Computed values

| formula | system | method | remark | result |
|---|---|---|---|---|
| the reaction Ru(acac)* → Ru(CH3C(O)CHC(CH2)O)* + H* on Ru(10-11) | acac: acetylacetonate | RPBE//rev-vdW-DF2 | close to its periodic image, so may depend on the cell's size; the barrier may be too low, as DFT didn't follow the whole path | ETS − EIS, with the adsorbed reactant as initial state 0.51 eV |
| the reaction CHCHCHC(CH)CHC* → CCHCHC(CH)CHC* + H* on Rh(111) | - | optB88-vdW//rev-vdW-DF2 | the same calculation in rev-vdW-DF2 missed its lab check | ETS − EIS, with the adsorbed reactant as initial state 0.51 eV |
| H loss from COH* to give CO* and H* on the Si-terminated (10-11) facet of hexagonal-phase MoSi2 | - | RPBE//rev-vdW-DF2 | - | ETS − EIS, with the adsorbed reactant as initial state 0.81 eV |
| HCOOH* dissociation into HCO* and OH* on F-precovered Mo(110) (7.1 F/nm²) | lateral cell area: 1.12 nm² | r2SCAN+rVV10//rev-vdW-DF2 | the same calculation in rev-vdW-DF2 missed its lab check on clean surfaces' barriers; the layer rearranges into a higher form than its reference, and a lower one may exist; the barrier may be too high, as the path starts above the reactants' lowest state | ETS − EIS, with the adsorbed reactant as initial state 0.61 eV; activation energy of the reverse reaction from the separately adsorbed products 1.80 eV |